Computed values

| crystal | space group | case | functional | remark | thermopower at 900 K for a doping level of 1e+18 cm⁻³ [μV/K] | thermopower at 900 K for a doping level of 1e+19 cm⁻³ [μV/K] | thermopower at 900 K for a doping level of 1e+20 cm⁻³ [μV/K] |
|---|---|---|---|---|---|---|---|
| AgCuIn2S4 | I-42m | free carriers (electrons) | r2SCAN + SOC | The undoped crystal's own electrons and holes change the coefficient by 10 μV/K or more up to 10¹⁸ per cm³ at 600 K and up to 10¹⁹ at 900 K, and the second set's often at heavier doping and lower temperature too. Those values hang on the gap, and on giving electrons and holes the same relaxation time. r2SCAN usually makes a gap too narrow. HSE06 gives these bands a gap of 1.09 eV | -139 | -154 | -78 |